| Crystal | Symmetry | Functional | Remark | Mixing energy relative to Mo and Au in the Im-3m structure [meV/atom] |
|---|---|---|---|---|
| Mo3Au | Fm-3m | PBEsol | doubtful: the cell and its end members may not have kept one structure | 401.7 |
| cubic MoAu | #221 | EAM (force field) | - | 286.2 |